## 3C-SiC crystal (F-43m) with 1.5×10²¹ bismuth atoms per cubic centimeter incorporated on 3.12% of its carbon sites, without spin-orbit coupling, periodic arrangement of neutral dopant atoms, undoped bulk r2SCAN cell dimensions
TASK on r2SCAN geometries results
remark: not checked against measurements; the valence band edge is ill-defined
calculated mean energy of the Bi p level in the gap (above the valence band edge): 0.30 eV
calculated bottom of the Bi p level in the gap (above the valence band edge): -0.15 eV
calculated top of the Bi p level in the gap (above the valence band edge): 0.62 eV
fractional occupation of the Bi p impurity level within the gap: 100 %
share on Bi of the Bi p level in the gap: 29 %